Calculated properties

Formula & Method & Remark & Common logarithm of an upper bound on the high-pressure-limit rate constant in s⁻¹ at 200 °C & Common logarithm of an upper bound on the high-pressure-limit rate constant in s⁻¹ at 300 °C & Common logarithm of an upper bound on the high-pressure-limit rate constant in s⁻¹ at 400 °C \\
\hline
gas-phase reaction SnMe3(OiPr) → SnMe2(OiPr) + Me & a collision-limit estimate on ωB97M-V//PBE0-D3(BJ) & not checked against measurements & -13.4 & -7.9 & -4.0 \\
gas-phase reaction SnH(NMe2)3 → SnH(NMe2)2 + NMe2 & a collision-limit estimate on ωB97M(2)//PBE0-D3(BJ) & not checked against measurements & -7.8 & -2.9 & 0.6 \\